Simulation summary

Ti4MoTe4 (I4/m) | HSE06 | theoretical least direct gap 0.22 eV
Ba₅Al₅Sb (P6̄m2) | r2SCAN | permittivity at 633 nm (ε1) 2.7 | permittivity at 633 nm (ε2) 17
CaYPd₆ (P4/mmm) | r2SCAN | absorption of a small sphere in water (400 to 700 nm) 13 μm²/μm³ | absorption of a small sphere in water (700 to 1350 nm) 6.0 μm²/μm³
CeNiAs (P6̄m2) | r2SCAN | magnetic moment 0.34 μB per atom
Ba₂PtAu₃ (Pmm2) | r2SCAN | shear modulus 17.9 GPa | Young's modulus 48.7 GPa | Poisson ratio 0.36 | density 10.6 g/cm³ | hydrostatic bulk modulus 52.3 GPa | universal anisotropy index 0.80
ordered IrGa₀.₈Al₀.₂ (P4/mmm) | r2SCAN | permittivity at 633 nm (ε1) 1.4 | permittivity at 633 nm (ε2) 17
Ca₂RhGa (R3m) | r2SCAN+rVV10 | states at the Fermi level per eV per atom of its element (Ca 3d) 0.39 | states at the Fermi level per eV per atom of its element (Rh 4d) 0.45 | states at the Fermi level per eV per atom of its element (Ga 4s) 0.074 | states at the Fermi level per eV per atom of its element (Ga 4p) 0.69
SrYB₁₂ (P4/mmm) | r2SCAN | formation energy -0.51 eV per atom
stannite-type Cu₂HgSnTe₄ | r2SCAN+rVV10 | states at the Fermi level 0.027 per eV per atom
ZnPuO4 (Pnc2) | r2SCAN+U | site moments (Pu) 1.89 μB
BaLaIr (R3̄m) | r2SCAN+rVV10 | interband ε2 (3 eV) 11 | interband ε2 (5 eV) 5.0
ScMnGa (P6₃/mmc) | r2SCAN | states at the Fermi level per eV per atom of its element (Sc 3d) 0.91 | states at the Fermi level per eV per atom of its element (Mn 3d) 0.59 | states at the Fermi level per eV per atom of its element (Ga 4s) 0.015 | states at the Fermi level per eV per atom of its element (Ga 4p) 0.25
BaCeBeSe₄ (P2₁/m) | r2SCAN+rVV10 | electrons per atom (filled shells, Ba 5p) 6.0 | band centre from the Fermi level (filled shells, Ba 5p) -13.12 eV | electrons per atom (filled shells, Ce 5d) 1.8 | electrons per atom (filled shells, Ce 4f) 1.2 | band centre from the Fermi level (filled shells, Ce 4f) -0.41 eV | electrons per atom (filled shells, Se 4p) 4.7
Na3Ho3TeS8 (R-3m) | r2SCAN | hole mass (in the ab plane) 0.76 m_e | hole mass (along c) 4.2 m_e
Pd₇CuAs₂ (I4/mmm) | r2SCAN | nearest neighbours (Pd–As) 2.47 Å | nearest neighbours (Pd–Cu) 2.74 Å | nearest neighbours (Pd–Pd) 2.74 Å
Sc₄BiSbTe₂ (P2/m), 121Sb nuclear gamma resonance (NGR) spectrum | r2SCAN+rVV10 | isomer shift against InSb (Sb) 1.60 mm/s | quadrupole coupling (Sb) -0.25 mm/s | field gradient Vzz (Sb) 0.58 ×10²¹ V/m² | field gradient's asymmetry (Sb) 0.10